At the r²SCAN+rVV10 level, Ba2ScInTeSe4 (Cmc21) shows a magnetic moment of 0.00 μB per atom.

According to r²SCAN, a (0001)-oriented surface of LiVO₂ (P6₃/mmc) has an ionization energy of 1.42 eV.